First-principles data

Compound	Symmetry	Case	Functional	Result
ordered Mg0.5Zn0.5O(11-20) surface	P3m1, No. 156	8.2 Å film	DFT-PBE	mean distance to the nearest neighbour 1.944 Å; distance between the film's outermost nuclei 6.644 Å; shortest distance between two atoms 1.886 Å
rock salt CdTe(110) surface	Fm-3m, No. 225	8.6 Å film	DFT-PBE	mean distance to the nearest neighbour 2.865 Å; distance between the film's outermost nuclei 6.891 Å; shortest distance between two atoms 2.855 Å
HfPtS2Se2	Pm	sheet, 1 layer	rev-vdW-DF2	mean distance to the nearest neighbour 2.480 Å; height between the outermost atoms 3.304 Å; lattice constant a 3.647 Å; lattice constant b 5.981 Å
ordered NiGe0.5Si0.5	-	(100) slab, about 9 Å thick, with Pt for the outermost Ge	DFT-PBEsol	mean distance to the nearest neighbour 2.308 Å; height between the outermost atoms 7.681 Å; distance from a replaced site to the nearest atom of the rest of the film 2.423 Å